{"compound": "*SiH4 → *SiH3 + *H on Mo(110) predosed with chlorine to 8.9 atoms nm⁻²", "system": "slab area 1.12 × 10⁻¹⁴ cm² per cell", "method": "harmonic transition-state theory on optB88-vdW//rev-vdW-DF2", "remark": "the same calculation in rev-vdW-DF2 missed its lab check on clean surfaces' barriers; the layer rearranges into a higher form than its reference, and a lower one may exist; the barrier may be far too high, as the top wasn't joined to the reactant; getting through the layer probably has a higher barrier; no saddle, as the path falls straight to the products", "common logarithm of the rate constant of the back reaction in s⁻¹ per site, at 300 °C and unit coverages": 11.4, "log10 of the reactive sticking probability at 300 °C, assuming no blocking by the layer": -7.0}
{"compound": "reaction Cu(cyclo[CH2CH2CHCHCH2CHCHCH])* → Cu* + cyclo[CH2CH2CHCHCH2CHCHCH]* on Al-terminated θ-CuAl2(001)", "method": "harmonic transition-state theory on optB88-vdW//rev-vdW-DF2", "remark": "the same calculation in rev-vdW-DF2 missed its lab check on barriers; the surface itself rearranges; the saddle has no imaginary mode on a rigid slab", "common logarithm of the rate constant of the back reaction in s⁻¹ per site, at 300 °C and unit coverages": 10.0}
{"compound": "cleavage of fluorine from surface-bound SiF3I, with SiF2I and F both staying adsorbed, on TaSi2(10-12) terminated by silicon", "method": "harmonic transition-state theory on RPBE//rev-vdW-DF2", "remark": "a lower path, on which other bonds change too, may exist", "common logarithm of the rate constant of the back reaction in s⁻¹ per site, at 300 °C and unit coverages": 0.2, "log10 of the reaction probability per gas-surface collision at 300 °C": -15.3}
{"compound": "reaction Ti(CH3CH(CH3)O)(CH3C(CH3)O)* → Ti(CH3CH(CH3)O)* + CH3C(CH3)O* on Al-terminated Al3Ti(110)", "method": "harmonic transition-state theory on rev-vdW-DF2", "remark": "this method missed its lab check on barriers; the saddle has no imaginary mode on a rigid slab", "common logarithm of the rate constant of the back reaction in s⁻¹ per site, at 300 °C and unit coverages": 9.6}
{"compound": "formation of Al(N(CH3)2)(Cp)* and N(CH3)2* from Al(N(CH3)2)2(Cp)* on CoAl(110) terminated by both Al and Co atoms", "method": "harmonic transition-state theory on r²SCAN+rVV10//rev-vdW-DF2", "remark": "the same calculation in rev-vdW-DF2 missed its lab check on barriers; the slab's lower magnetic state isn't used", "common logarithm of the rate constant of the back reaction in s⁻¹ per site, at 300 °C and unit coverages": 5.5, "log10 of the reaction probability per gas-surface collision at 300 °C": 0.0}
{"compound": "the reaction Mo(NH)F5* → Mo(NH)F4* + F* on Mo/N-terminated β-Mo2N(001)", "method": "harmonic transition-state theory on r²SCAN+rVV10//rev-vdW-DF2", "remark": "the same calculation in rev-vdW-DF2 missed its lab check on barriers", "common logarithm of the rate constant of the back reaction in s⁻¹ per site, at 300 °C and unit coverages": -9.7}
{"compound": "elementary step Al(N(CH3)2)2* + RuCl2(CO)3* → Al(N(CH3)2)2Cl* + RuCl(CO)3* over RuAl(100) with Al termination", "method": "harmonic transition-state theory on optB88-vdW//rev-vdW-DF2", "remark": "the same calculation in rev-vdW-DF2 missed its lab check on barriers; close to its periodic image, so may depend on the cell's size; a lower path, on which other bonds change too, may exist", "common logarithm of the rate constant of the back reaction in s⁻¹ per site, at 300 °C and unit coverages": 2.0}
{"compound": "SiH3SiH2* → SiH3* + SiH2* on Ni-terminated δ-Ni2Si(100) (b < a < c)", "method": "harmonic transition-state theory on RPBE//rev-vdW-DF2", "remark": "the barrier may be too low, as DFT didn't follow the whole path", "common logarithm of the rate constant of the back reaction in s⁻¹ per site, at 300 °C and unit coverages": 7.5}
{"compound": "reaction HF* + O* → OH* + F* on Ir(111)", "method": "harmonic transition-state theory on r²SCAN+rVV10//rev-vdW-DF2", "remark": "the same calculation in rev-vdW-DF2 missed its lab check on barriers; a lower minimum than the products' lies just after the saddle", "common logarithm of the rate constant of the back reaction in s⁻¹ per site, at 300 °C and unit coverages": 13.1}
{"compound": "dissociation of adsorbed MoO2Br2 into MoO2Br* and Br* on Si-terminated t-MoSi2(112) (tetragonal)", "method": "harmonic transition-state theory on RPBE//rev-vdW-DF2", "remark": "the surface itself rearranges", "common logarithm of the rate constant of the back reaction in s⁻¹ per site, at 300 °C and unit coverages": -0.7}
{"compound": "reaction CNH2* → NH2* + C* on Si-terminated HfSi(210) (axes b < c < a)", "method": "harmonic transition-state theory on optB88-vdW//rev-vdW-DF2", "remark": "the same calculation in rev-vdW-DF2 missed its lab check on barriers; the surface itself rearranges; a lower minimum than the products' lies just after the saddle", "common logarithm of the rate constant of the back reaction in s⁻¹ per site, at 300 °C and unit coverages": 3.4}
{"compound": "reaction CN* → C* + N* on Si-terminated CoSi2(111) precovered with 16.1 Si per nm²", "system": "slab area 1.12 × 10⁻¹⁴ cm² per cell", "method": "harmonic transition-state theory on optB88-vdW//rev-vdW-DF2", "remark": "the same calculation in rev-vdW-DF2 missed its lab check on clean surfaces' barriers; the surface itself rearranges; the saddle has no imaginary mode on a rigid slab; the products may have a lower form, or attract", "common logarithm of the rate constant of the back reaction in s⁻¹ per site, at 300 °C and unit coverages": 7.7}